Computed values

We ran r²SCAN+rVV10 on SiMe2(NMe2)2 adsorbed on fluorinated bixbyite Y2O3(111), with 3.1 bridging F per nm² (undissociated, 0.52 molecules/nm²) and found that its shortest adsorbate–surface N–Y distance is 2.76 Å, its maximum change in Si–N bond length upon adsorption is 0.064 Å and its maximum change in C–N bond length upon adsorption is 0.034 Å.